DFT results

Pd8NiCr2 (space group C2/m)
functional: r2SCAN
plasma frequency: 2.40 eV
v_F,rms: 1.93 ×10⁵ m/s
λ × ρ_0: 19.3 ×10⁻¹⁶ Ω m²
min. plasma freq.: 2.12 eV
Drude plasma energy (maximum over directions): 2.54 eV
resistivity scaling figure of merit ρλ for the best axis: 17.5 ×10⁻¹⁶ Ω m²

YPd2Ga5 (space group Immm)
functional: r2SCAN
hyperbolic bandwidth: 0.00 eV
absorptive part ε_2 of the interband dielectric function averaged from 800 to 2500 nm: 35

RhPtBa2N2 (space group Pmmm)
functional: r2SCAN
V/N: 20.8 Å³ per atom

AgBaSeF (space group P4/nmm)
functional: r2SCAN + SOC
r2SCAN band gap with spin-orbit coupling: 1.67 eV

Pt6Cu2Al (space group P42/mnm)
functional: r2SCAN
Al quadrupolar coupling constant C_Q (absolute value): 3.90 MHz
Al NQR frequency ν_NQR (highest line): 1.04 MHz

Au4Mg2YCa (space group R-3m)
functional: r2SCAN
absorption cross section per unit volume of a small sphere in water from 400 to 700 nm: 40 μm²/μm³
absorption cross section per unit volume of a small sphere in water from 700 to 1350 nm: 1.9 μm²/μm³

Zn4CuPt3Sr2 (space group P-4m2)
functional: r2SCAN
V_zz at the Sr nucleus: 1.88 ×10²¹ V/m²
EFG asymmetry (Sr): 0.99
Sr quadrupolar coupling constant C_Q (absolute value): 13.9 MHz
Sr NQR frequency ν_NQR (highest line): 2.12 MHz
V_zz at the Cu nucleus: 4.85 ×10²¹ V/m²
EFG asymmetry (Cu): 0.00

Ni3P4O14 (space group P-1)
functional: r2SCAN+U+rVV10
magnetization M: 0.00 Bohr magnetons per atom

MgBaO2 (space group P3121)
functional: r2SCAN
electron eff. mass (ab plane): 0.49 mₑ
effective electron mass in the c direction: 0.45 mₑ

monoclinic L-histidine (C6H9N3O2)
functional: r2SCAN+rVV10
2p-projected electron count per N site in the occupied bands: 3.8
band center ε_2p − E_VBM of occupied N states: -5.79 eV

Bi2In5 (space group C2/m)
functional: r2SCAN+rVV10
average Bader volume per In atom: 27.1 Å3
average Bader volume per Bi atom: 34.5 Å3

CrAg3Cl2F6 (space group C2/m)
functional: r2SCAN+U
distance between the nearest chromium and fluorine atoms: 1.84 Å
distance between the nearest silver and chlorine atoms: 2.44 Å
distance between the nearest silver and fluorine atoms: 2.44 Å

TaMn2Na3S6 (space group C2/m)
functional: r2SCAN
cohesive energy E_c including the spin-orbit interaction: 4.16 eV per atom

VMnO4 (space group Cm)
functional: r2SCAN+U
energy above hull (E_hull): 39 meV/atom
mass density: 4.45 g/cm³

MoNb5Ta4 (space group P4/mmm)
functional: r2SCAN
interband contribution to ε_2 at 3 eV: 19
interband contribution to ε_2 at 5 eV: 23

AlFe3Ge (space group R-3m)
functional: r2SCAN
maximum spin moment within an atomic sphere: 2.42 Bohr magnetons
energy of the lowest competing magnetic order relative to the lowest altermagnetic order: -306 meV per magnetic atom